First-principles data

| formula | space group | method | result |
|---|---|---|---|
| HfIn$_{2}$I$_{2}$Cl$_{4}$ | #12 | r2SCAN+rVV10 | n(In 5s) per atom summed over filled states 2.0; barycentre of the filled part of the In 5s band referenced to the valence band edge E$_{v}$ -2.36 eV; n(In 5p) per atom summed over filled states 0.8; n(Hf 5d) per atom summed over filled states 2.5; n(I 5p) per atom summed over filled states 5.2; barycentre of the filled part of the I 5p band referenced to the valence band edge E$_{v}$ -1.61 eV |
| Sc11Fe4Ga9 | Cmmm | r2SCAN | n(Sc 3d) per atom summed over filled states 1.9; occupied Sc 3d band center relative to the Fermi level -1.71 eV; n(Fe 3d) per atom summed over filled states 6.9; occupied Fe 3d band center relative to the Fermi level -1.73 eV; n(Ga 4s) per atom summed over filled states 1.2; occupied Ga 4s band center relative to the Fermi level -6.54 eV |